Computed values

| Compound | Space group | Theory | Remark | Formation energy referenced to the Amm2 phases of K4Sb2O5 and K4Bi2O5 [meV per atom] |
|---|---|---|---|---|
| K4BiSbO5 | Amm2, #38 | DFT (PBE) | doubtful: the cell and its end members may not have kept one structure | 18.98 |